Calculated properties

crystal, case, functional, remark, "E_th (thermochemical, 0 K) [eV]"
gas-phase reaction e + SiBr3I → SiBr2I + Br⁺ + 2e, -, ωB97M-V//ωB97X-D3(BJ), not checked against measurements, 15.40
gas-phase reaction e + BFCl2 → BFCl + Cl⁺ + 2e, -, ωB97M-V//ωB97X-D3(BJ), not checked against measurements, 18.23
dissociative electron attachment to gas-phase CH2=CF giving H⁻ + C2HF, parent molecule: 1-fluorovinyl radical, PBE0-D3(BJ)//ωB97X-D3(BJ), not checked against measurements, 1.74
gas-phase dissociative electron attachment e⁻ + PdH(acac) → PdH + acac⁻, acac: acetylacetonato, PBE0-D3(BJ)//ωB97X-D3(BJ), not checked against measurements, -0.22
gas-phase dissociative electron attachment e⁻ + Mo(MeCp) → Mo⁻ + MeCp, -, B2GP-PLYP-D3(BJ)//ωB97X-D3(BJ), not checked against measurements, 1.81
"gas-phase electron–NbCl5 collision process yielding the NbCl4⁺ fragment ion, a neutral Cl atom and 2 free electrons", -, r2SCAN-D4//ωB97X-D3(BJ), not checked against measurements, 10.71
gas-phase dissociative ionization e⁻ + Hf(MeCp)2(OMe) → Hf(MeCp)(OMe) + MeCp⁺ + 2 e⁻, -, PBE0-D3(BJ)//ωB97X-D3(BJ), not checked against measurements; a ground state's spin is unsure, 12.25
gas-phase reaction e + RhOF2 → RhF2 + O⁺ + 2e, -, CCSD(T)//ωB97X-D3(BJ), not checked against measurements; a large triples correction, 16.77
gas-phase dissociative ionization e⁻ + SiHMeCl2 → SiHCl2⁺ + CH3 + 2 e⁻, -, B2GP-PLYP-D3(BJ)//ωB97X-D3(BJ), not checked against measurements, 11.64
gas-phase reaction e + BiH3 → BiH2 + H⁺ + 2e, -, ωB97M-V//ωB97X-D3(BJ), not checked against measurements, 15.92
gas-phase dissociative electron attachment e⁻ + ZrCpCl → ZrCp⁻ + Cl, -, PBE0-D3(BJ)//ωB97X-D3(BJ), not checked against measurements, 4.86
gas-phase ion-pair formation e⁻ + MoCp(CO)3 → Mo(CO)3⁺ + Cp⁻ + e⁻, -, B2GP-PLYP-D3(BJ)//ωB97X-D3(BJ), not checked against measurements, 10.46
the gas-phase dissociative electron attachment e⁻ + MoCpCl(CO) → MoCl(CO) + Cp⁻, -, ωB97M-V//ωB97X-D3(BJ), not checked against measurements, 1.98
the gas-phase dissociative ionization e⁻ + SnI → Sn⁺ + I + 2 e⁻, -, r2SCAN-D4//ωB97X-D3(BJ), not checked against measurements, 10.11
"gas-phase dissociative ionization e⁻ + Ru(C4H6)(CO)2 → Ru(CO)2⁺ + 1,3-C4H6 + 2 e⁻", ligand: butadiene, r2SCAN-D4//ωB97X-D3(BJ), not checked against measurements, 10.38
gas-phase dissociative electron attachment e⁻ + Ti(NHMe)(OMe)3 → Ti(OMe)3 + NHMe⁻, -, ωB97M-V//ωB97X-D3(BJ), not checked against measurements, 2.64
gas-phase dissociative ionization e⁻ + Ta(NtBu)(NMe2)3 → Ta(NtBu)(NMe2)2 + NMe2⁺ + 2 e⁻, -, ωB97M-V//ωB97X-D3(BJ), "not checked against measurements; a ground state's spin is unsure; the ion is taken intact, though it has a lower isomer", 12.81
the gas-phase ion-pair formation e⁻ + ReS3 → ReS2⁺ + S⁻ + e⁻, -, PBE0-D3(BJ)//ωB97X-D3(BJ), not checked against measurements; a ground state's spin is unsure, 11.28
"gas-phase electron–ZrOI2 collision process yielding the ZrI2⁺ fragment ion, a neutral O atom and 2 free electrons", -, r2SCAN-D4//ωB97X-D3(BJ), not checked against measurements, 14.57
ion-pair dissociation channel e⁻ + Ge2H6 → GeH3⁻ + GeH3⁺ + e⁻ (gas phase), -, PBE0-D3(BJ)//ωB97X-D3(BJ), not checked against measurements, 9.37
gas-phase dissociative electron attachment e⁻ + AlCpH2 → AlH2⁻ + Cp, -, PBE0-D3(BJ)//ωB97X-D3(BJ), not checked against measurements, 2.34
the gas-phase dissociative ionization e⁻ + Hnacnac → CH3NC(CH3)CHCCH3 + NHMe⁺ (rearranged) + 2 e⁻, "parent molecule: N,N'-dimethyl-2,4-pentanediimine (enamine)", ωB97M-V//ωB97X-D3(BJ), -, 10.38
gas-phase ion-pair formation e⁻ + Sb(vinyl)Cl2 → SbCl2⁻ + C2H3⁺ + e⁻, -, r2SCAN-D4//ωB97X-D3(BJ), not checked against measurements; a ground state's spin is unsure, 9.62
gas-phase dissociative electron attachment e⁻ + HNsBu2 → CH3CH2CH(CH3)NH + CH3CHCH2CH3⁻, parent molecule: di-sec-butylamine, r2SCAN-D4//ωB97X-D3(BJ), not checked against measurements, 3.31
electron-induced heterolytic dissociation IrCl(CO) → IrCl⁻ + CO⁺ in the gas phase, -, CCSD(T)//ωB97X-D3(BJ), not checked against measurements; a ground state's spin is unsure, 14.54
gas-phase dissociative electron attachment e⁻ + SiMe2(NHSiMe3) → SiMe2⁻ + NHSiMe3, -, CCSD(T)//ωB97X-D3(BJ), not checked against measurements, 3.28
"electron-induced fragmentation of gas-phase SiH into H⁺, a neutral silicon atom and 2 outgoing electrons", -, CCSD(T)//ωB97X-D3(BJ), not checked against measurements, 16.65
"gas-phase electron–IrBr(CO)2 collision process yielding the Ir(CO)2⁺ fragment ion, a neutral Br atom and 2 free electrons", -, ωB97M-V//ωB97X-D3(BJ), not checked against measurements; a ground state's spin is unsure, 11.65
gas-phase reaction e + CHF2CHF → CHF2CH + F⁺ + 2e, "parent molecule: 1,2,2-trifluoroethyl radical", ωB97M-V//ωB97X-D3(BJ), not checked against measurements, 22.66
neutral loss of PF3 on electron ionization of gaseous Mo(PF3)5 (products: Mo(PF3)4⁺ + PF3 + 2 e⁻), -, PBE0-D3(BJ)//ωB97X-D3(BJ), not checked against measurements, 9.94
ion-pair production in the gas phase (e + HNO → NH⁺ + O⁻ + e), -, PBE0-D3(BJ)//ωB97X-D3(BJ), not checked against measurements; a ground state's spin is unsure, 17.25
gas-phase dissociative ionization e⁻ + iPr → CMe2⁺ + H + 2 e⁻, parent molecule: isopropyl radical, B2GP-PLYP-D3(BJ)//ωB97X-D3(BJ), not checked against measurements, 11.86